First-principles data

DD-PBE0 on HSE06 geometries run on 4H-silicon carbide in P6₃mc, complex formed by vanadium substituting for Si and F substituting for C, 4H polytype, charge -1, spin 3/2, on the hexagonal site of Si and the quasi-cubic site of C, about Cs symmetry, nucleus: Si with 4 C at 1.84 to 1.91 Å, 3.17 Å from the atom with the most spin, mean of 2 alike finished: net spin on the atom (in its Voronoi cell) = 0.012 electrons
DD-PBE0 on HSE06 geometries run on monoclinic hafnium oxide in P2₁/c, Sr-Nb pair (Sr_Hf–Nb_Hf), charge 0, spin 1/2, about C1 symmetry, nucleus: Hf with 7 O at 2.02 to 2.46 Å, 2.03 Å from the atom with the most spin (remark: this charge is never the stable one) finished: net spin on the atom (in its Voronoi cell) = -0.015 electrons
HSE run on diamond cubic silicon in Fd3̄m, W substitutional (W_Si), charge -1, spin 1/2, about D2d symmetry, nucleus: Si with 4 Si at 2.36 Å, 6.66 Å from the atom with the most spin, mean of 8 alike finished: net spin on the atom (in its Voronoi cell) = 0.000 electrons